compound & case & method & remark & activation energy [eV] \\
\hline
amorphous SiO$_{2}$ with 4.1×10¹⁴ OH/cm² & reaction C4H10O3P* + H* → BuPO3H2 at a full inhibitor layer of butylphosphonic acid (bound by BuPO3H2 + OH* → PC4H10O3* + H2O; 3.4 per nm²), 1.45 nm² surface unit cell & rev-vdW-DF2//r²SCAN+rVV10 & r2SCAN+rVV10 missed its lab check on layers' densities and losses; one patch of a glass that a learned potential made; the slab has a lower form & 2.06 \\